r²SCAN run on Al5 Cu2, film with its surfaces parallel to the (101) planes, ~8 Å thick, outermost Cu replaced by Ni finished: E_vac − E_F = 4.20 eV
optB88-vdW run on Al5 Cu1 Rh4(1 1 0) surface (P4/mmm, tetragonal), film 8.4 angstroms in thickness finished: E_vac − E_F = 4.72 eV